DFT results

bare (10-10) surface of wurtzite ZnO, ligand transfer O* + BF3 → O-BF2* + F*, which hands F to a top Zn atom (originally bonded to 3 O), in-plane supercell area: 1.34 nm2 by HSE06-D3(BJ)//r2SCAN+rVV10 (remark: not checked against measurements; a higher saddle may lie on the way; the saddle covers only part of the step) -> barrier height for the reverse reaction 0.09 eV
Si(100)-(2×1), with one NH2 and one H on each dimer, and every NH2 on the same side of the row, reaction N-H* + MoO2Cl2 → N-MoO2Cl* + HCl (first ligand exchange), 1.18 nm² cell by RPBE//r2SCAN+rVV10 (remark: r2SCAN+rVV10 missed its lab check on barriers) -> ΔE‡_rev, largest rise from a minimum to a saddle 0.38 eV
β-Si₃N₄(0001) with 6.0 × 10¹⁴ NH₂/cm² and 6.0 × 10¹⁴ NH/cm², etch step (*N)SiF3 + COF2(g) → *N(COF) + SiF4(g) (COF2 breaking the last Si-N back bond; once the site has reacted with 2 HF; the site also has a dative bond), lateral cell size: 1.50 nm² by HSE06-D3(BJ)//r2SCAN+rVV10 (remark: r2SCAN+rVV10 missed its lab check on barriers; a higher saddle may lie on the way; a lower path may exist; other bonds change too; the by-product is still bonded; the reference surface relaxed to a lower form; the saddle covers only a later part of the step; the saddle covers only part of the step) -> reverse barrier height measured from the adsorbed product state 3.25 eV
Si dangling bond back-bonded to two Si and one O near the SiO₂/Si(001) interface, 1.2 Å into the Si from interface 1, total charge +1, reaction: Si-H + H in a bond of the channel → bare Si + H2 by HSE (remark: one path at one site in one model; this method missed its lab check) -> backward barrier 0.76 eV
hydroxylated α-cristobalite SiO₂(101) (single silanols, 4.9 OH/nm²), reaction O-SiHCl2* + OH → O-SiCl2* + H2O (hydrogen abstraction by a radical; following O-H* + SiHCl3 → O-SiHCl2* + HCl; the grafted Si is bonded to one O of the surface), computational cell spanning 1.63 nm^2 by HSE06-D3(BJ)//r2SCAN+rVV10 (remark: not checked against measurements; a higher saddle may lie on the way; depends by tenths of an eV on whether the radical is hydrogen-bonded; depends on whether the radical takes a hydrogen bond; the saddle covers only a later part of the step; the saddle covers only part of the step) -> E_a,rev (from adsorbed products) 1.20 eV